Calculated properties

We ran DFT-HSE06 on Sb substituting for Se in Cd2SnSe4 (space group I-42m) (1 in 20) and found that its ΔE<sub>sub</sub> is 1.9 eV.

We ran DFT (LDA) on Hf replacing Y (Hf<sub>Y</sub>) in LaYSeS (space group #160) (site fraction 1/7) (remark: doubtful: it includes the strain energy of another functional's geometry) and found that its ΔE<sub>sub</sub> is 1.9 eV.

We ran DFT-HSE06 on Pt replacing Mo (Pt<sub>Mo</sub>) in TiMoSi (space group #62) (site fraction 1/8) and found that its ΔE<sub>sub</sub> is -0.2 eV.

When Pd replacing Cu (Pd<sub>Cu</sub>) (14-fold site) in Cu<sub>17</sub>In<sub>2</sub> (space group #166) (site fraction 1/34) is calculated with r2SCAN+rVV10 (remark: doubtful: it includes the strain energy of another functional's geometry), the ΔE<sub>sub</sub> is -0.7 eV.

We ran BEEF-vdW on I substituting for Br (site 2 of 2) in Te2Br (space group Pnma) (1 in 16) and found that its ΔE<sub>sub</sub> is 0.3 eV.

When Ag substituting for In in Zr2PdCu3In2 (space group P-4m2) (1 in 8) is calculated with DFT-PBEsol, the ΔE<sub>sub</sub> is 0.7 eV.

We ran r2SCAN+rVV10 on V substituting for Mo in Ta3W3Mo (space group R3m) (1 in 4) and found that its ΔE<sub>sub</sub> is 0.3 eV.

We ran PET-OMat-S (machine-learned potential) on Al replacing Zn (Al<sub>Zn</sub>) (site 2 of 2) in CdZn<sub>2</sub>S<sub>3</sub> (space group #186) (site fraction 1/16) and found that its ΔE<sub>sub</sub> is -0.1 eV.

When In replacing Ni (In<sub>Ni</sub>) in rutile NiF<sub>2</sub> (site fraction 1/8) is calculated with N12 (remark: doubtful: it includes the strain energy of another functional's geometry), the ΔE<sub>sub</sub> is -1.4 eV.

We ran PET-OMAD-S (machine-learned potential) on Si replacing Sb (Si<sub>Sb</sub>) in ScNi<sub>2</sub>Sb (space group #225) (site fraction 1/8) and found that its ΔE<sub>sub</sub> is -0.6 eV.

When Hg replacing Cd (Hg<sub>Cd</sub>) in Mg<sub>2</sub>CdZnS<sub>4</sub> (space group #121) (site fraction 1/5) is calculated with SG4, the ΔE<sub>sub</sub> is 0.9 eV.

When Ga replacing Al (Ga<sub>Al</sub>) in La<sub>4</sub>AgZn<sub>2</sub>Al (space group #166) (site fraction 1/4) is calculated with DFT-r2SCAN, the ΔE<sub>sub</sub> is -0.5 eV.

We ran DFT-HSE06 on Mn replacing Al (Mn<sub>Al</sub>) (next to 1 C and 3 N) in Al<sub>8</sub>C<sub>3</sub>N<sub>4</sub> (space group #166) (site fraction 1/24) (remark: doubtful: it includes the strain energy of another functional's geometry) and found that its ΔE<sub>sub</sub> is 2.5 eV.

When Cu substituting for Ni (3-fold site) in Ti4NbNi3Ge4 (space group Pm) (1 in 6) is calculated with DFT-r2SCAN, the ΔE<sub>sub</sub> is 0.5 eV.

We ran DFT (LDA) on Cd substituting for Cu (next to 3 Al, 3 Co, 1 Cu and 4 Hf) in Hf2CoCu3Al2 (space group P3m1) (1 in 12) (remark: doubtful: it includes the strain energy of another functional's geometry) and found that its ΔE<sub>sub</sub> is 1.1 eV.

We ran DFT-PBEsol on Ge replacing Al (Ge<sub>Al</sub>) in Ag<sub>2</sub>TlAlS<sub>4</sub> (space group #82) (site fraction 1/4) and found that its ΔE<sub>sub</sub> is 2.3 eV.

We ran DFT (LDA) on Sn replacing Al (Sn<sub>Al</sub>) in Pd<sub>2</sub>Au<sub>2</sub>Al (space group #139) (site fraction 1/5) (remark: doubtful: it includes the strain energy of another functional's geometry) and found that its ΔE<sub>sub</sub> is 1.5 eV.

When Ti replacing Y (Ti<sub>Y</sub>) in Mg<sub>2</sub>YAg (space group #63) (site fraction 1/8) is calculated with PET-OMat-S (machine-learned potential), the ΔE<sub>sub</sub> is 1.6 eV.

When Ni replacing Cu (Ni<sub>Cu</sub>) in ZrCuGe (space group #129) (site fraction 1/8) is calculated with DFT-PBEsol, the ΔE<sub>sub</sub> is -0.4 eV.

We ran DFT-HSE06 on Te substituting for Sb in RaCa2Sb2 (space group P-3m1) (1 in 12) (remark: doubtful: it includes the strain energy of another functional's geometry) and found that its ΔE<sub>sub</sub> is -0.3 eV.

When Hf replacing Ca (Hf<sub>Ca</sub>) in CaY<sub>3</sub> (space group #194) (site fraction 1/6) is calculated with vdW-DF2 (remark: doubtful: it includes the strain energy of another functional's geometry), the ΔE<sub>sub</sub> is 0.0 eV.

When Sb substituting for Al (6-fold site) in Cu2Al3 (space group P-3m1) (1 in 18) is calculated with DFT (LDA) (remark: doubtful: it includes the strain energy of another functional's geometry), the ΔE<sub>sub</sub> is 1.8 eV.

When Pb replacing Ag (Pb<sub>Ag</sub>) (4-fold site) in Ag<sub>6</sub>GeSO<sub>8</sub> (space group #141) (site fraction 1/12) is calculated with r2SCAN+rVV10, the ΔE<sub>sub</sub> is -1.4 eV.

When W replacing Ta (W<sub>Ta</sub>) (site 1 of 2) in Ta<sub>2</sub>TiSiC<sub>4</sub> (space group #156) (site fraction 1/8) is calculated with MS1 (remark: doubtful: it includes the strain energy of another functional's geometry), the ΔE<sub>sub</sub> is 1.4 eV.

We ran DFT-PBEsol on Cd substituting for Ga in Na5GaGe2 (space group P21/m) (1 in 4) and found that its ΔE<sub>sub</sub> is 0.7 eV.

We ran DFT-HSE06 on Mg substituting for Ge in rutile GeO2 (space group P42/mnm) (1 in 8) (remark: doubtful: it includes the strain energy of another functional's geometry) and found that its ΔE<sub>sub</sub> is 3.3 eV.

When S replacing O (S<sub>O</sub>) (site 5 of 5) in PbZrO<sub>3</sub> (space group #55) (site fraction 1/24) is calculated with r2SCAN+rVV10, the ΔE<sub>sub</sub> is 3.0 eV.

When As substituting for Sn in MgLaSn (space group P63/mmc) (1 in 12) is calculated with DFT-r2SCAN, the ΔE<sub>sub</sub> is -0.7 eV.

We ran MS1 on I replacing Te (I<sub>Te</sub>) in Sb<sub>2</sub>Se<sub>2</sub>Te (space group #160) (site fraction 1/7) (remark: doubtful: it includes the strain energy of another functional's geometry) and found that its ΔE<sub>sub</sub> is 0.3 eV.

When Cd_Ni in hexagonal perovskite BaNiO3 (on 1 of 6 sublattice sites) is calculated with DFT-PBEsol, the ΔE<sub>sub</sub> is 3.0 eV.

When Sr replacing Ba (Sr<sub>Ba</sub>) in BaPtPdAl<sub>2</sub> (space group #67) (site fraction 1/6) is calculated with DFT-HSE06 (remark: doubtful: it includes the strain energy of another functional's geometry), the ΔE<sub>sub</sub> is -0.4 eV.

When Te substituting for Sb (next to 1 In and 5 Sn) in InSn2Sb3 (space group I4/mmm) (1 in 15) is calculated with DFT-HSE06 (remark: doubtful: it includes the strain energy of another functional's geometry), the ΔE<sub>sub</sub> is -0.6 eV.